DFT results

amorphous In-Ga-Zn oxide (In:Ga:Zn = 5:1:3), nearest metal to an H on metal at an O vacancy holding one H (charge +1) by r²SCAN (remark: such values missed their lab check; a learned potential made the glass) -> average magnitude of C_Q(⁷¹Ga) over 5 such Ga sites 16.5 MHz, magnitude of the weakest ⁷¹Ga NMR quadrupolar coupling C_Q among 5 such Ga sites 6.6 MHz, maximum absolute ⁷¹Ga quadrupolar coupling constant C_Q among 5 sites where that atom is Ga 21.9 MHz, standard deviation (1σ) of the magnitude of the ⁷¹Ga quadrupolar coupling constant C_Q over 5 sites where that atom is Ga 6.2 MHz